Calculated properties

r2SCAN ΔSCF on r2SCAN+rVV10 geometries gives an N atom (in a molecule with no bond to the surface; bonded to N and C; accepting an H bond from O) of intact adsorbed benzotriazole on amorphous SiO2 with 4.1 OH per nm² (coverage 0.69 per nm²) (remark: not checked against measurements; one small patch, and a learned potential made the glass; the surface is metastable, as it has a lower form) a core-level N 1s binding-energy shift (relative to N bonded to N and C in gaseous benzotriazole) of 0.30 eV, an initial-state part of the N 1s shift (relative to N bonded to N and C in gaseous benzotriazole) of 1.17 eV and a final-state (screening) part of the N 1s shift (relative to N bonded to N and C in gaseous benzotriazole) of -0.87 eV.